Crystal, Space group, Functional, Calculated energy gap [eV]
Ti2CAs, P63/mmc, DFT (r2SCAN), 0.00